monoclinic Mo3S5Se3Ti (Cm), In_Mo center (site 3 of 3), sublattice concentration 1/6 by PET-OMat-S (machine-learned potential) (remark: doubtful: it includes the strain energy of another functional's geometry) -> ΔE_sub 3.1 eV
cubic gallium(III) nitride, Te_Ga center, sublattice concentration 1/16 by DFT-r2SCAN (remark: doubtful: the moment doesn't fit the electron count, so bands are partly filled on this k-mesh) -> net spin magnetic moment per cell 0.704 Bohr magnetons, maximum site-projected spin moment 0.112 Bohr magnetons
tetragonal Cu5Ta (110) (P4/mmm), 7.7 Å thin film by optPBE-vdW -> work function φ 4.7 eV
tetragonal LaPdRuSi2 (I-4m2) by DFT (LDA) -> mean density of states in a window of roughly ±0.4 eV centred on EF 0.588 states/eV per atom